First-principles data

With PBEsol on rescaled r2SCAN geometries, we obtain for a free-standing 1.11 nm thick (111) film of Ir [Fm-3m] (5 atomic layers, with 7.8 O atoms/nm² adsorbed in an ordered layer on the top face, 300 K, current along [10-1]) (remark: not checked against measurements) a ballistic-limit G/W (chemical potential shift Δμ = -0.2 eV) of 20.6 G₀/nm, a ballistic-limit G/W (chemical potential shift Δμ = -0.1 eV) of 20.8 G₀/nm, a ballistic-limit G/W (chemical potential shift Δμ = +0.1 eV) of 19.9 G₀/nm and a ballistic-limit G/W (chemical potential shift Δμ = +0.2 eV) of 17.9 G₀/nm.
With r2SCAN meta-GGA, we obtain for a free-standing 3.07 nm thick (111) film of Al3Sc [Pm-3m] (13 atomic layers, 300 K, current along [1-21]) (remark: not checked against measurements) a Sharvin conductance per unit width of 14.5 G₀/nm, a ballistic conductance per unit area of 0.366 ×10¹⁵ S/m², a ballistic conductance per unit area relative to bulk of 0.651 and a conductivity normalised by its bulk value at the same constant τ of 0.459.
Calculations on a freestanding 0.22-nm-thick (111)-oriented thin film of elemental rhodium [Fm-3m] (1 atomic layer, 300 K, current along [10-1]) with PBEsol on rescaled r2SCAN geometries (remark: not checked against measurements) yield a ballistic-limit G/W (chemical potential shift Δμ = -0.2 eV) of 9.61 G₀/nm, a ballistic-limit G/W (chemical potential shift Δμ = -0.1 eV) of 9.56 G₀/nm, a ballistic-limit G/W (chemical potential shift Δμ = +0.1 eV) of 9.63 G₀/nm and a ballistic-limit G/W (chemical potential shift Δμ = +0.2 eV) of 8.97 G₀/nm.
Calculations on a freestanding 0.62-nm-thick (111)-oriented thin film of nickel disilicide [Fm-3m] (6 atomic layers, both faces Si-terminated and cut 0.78 Å above the next Ni layer, with 8 O atoms/nm² adsorbed in an ordered layer on the top face, 300 K, current along [1-21]) with r2SCAN meta-GGA (remark: not checked against measurements) yield a ballistic-limit G/W (chemical potential shift Δμ = -0.2 eV) of 2.39 G₀/nm, a ballistic-limit G/W (chemical potential shift Δμ = -0.1 eV) of 2.59 G₀/nm, a ballistic-limit G/W (chemical potential shift Δμ = +0.1 eV) of 3.51 G₀/nm and a ballistic-limit G/W (chemical potential shift Δμ = +0.2 eV) of 3.86 G₀/nm.
Calculations on a freestanding 0.41-nm-thick (100)-oriented thin film of gold [Fm-3m] (2 atomic layers, 300 K, current along [001]) with r2SCAN meta-GGA (remark: not checked against measurements) yield a Sharvin conductance per unit width of 5.45 G₀/nm, a ballistic conductance per unit area of 1.02 ×10¹⁵ S/m², a ballistic conductance per unit area relative to bulk of 1.18 and a conductivity normalised by its bulk value at the same constant τ of 1.12.
With RPBE on rescaled r2SCAN geometries, we obtain for a freestanding 2.23-nm-thick (110)-oriented thin film of nickel monoaluminide [Pm-3m] (11 atomic layers, 300 K, current along [1-10]) (remark: not checked against measurements) a ballistic-limit G/W (chemical potential shift Δμ = -0.2 eV) of 25.1 G₀/nm, a ballistic-limit G/W (chemical potential shift Δμ = -0.1 eV) of 26.5 G₀/nm, a ballistic-limit G/W (chemical potential shift Δμ = +0.1 eV) of 26.4 G₀/nm and a ballistic-limit G/W (chemical potential shift Δμ = +0.2 eV) of 26.0 G₀/nm.
With r2SCAN meta-GGA, we obtain for a free-standing 0.88 nm thick (0001) film of NbSi2 [P6222] (4 atomic layers, 300 K, current along [10-10]) (remark: not checked against measurements) a Sharvin conductance per unit width of 6.95 G₀/nm, a ballistic conductance per unit area of 0.613 ×10¹⁵ S/m², a ballistic conductance per unit area relative to bulk of 1.78 and a conductivity normalised by its bulk value at the same constant τ of 1.53.
Calculations on a freestanding 2.32-nm-thick (110)-oriented thin film of ruthenium monoaluminide [Pm-3m] (11 atomic layers, 300 K, current along [1-10]) with RPBE on rescaled r2SCAN geometries (remark: not checked against measurements; functionals differ widely on its moments) yield a Sharvin conductance per unit width of 27.3 G₀/nm, a ballistic conductance per unit area of 0.902 ×10¹⁵ S/m², a ballistic conductance per unit area relative to bulk of 0.679 and a conductivity normalised by its bulk value at the same constant τ of 0.558.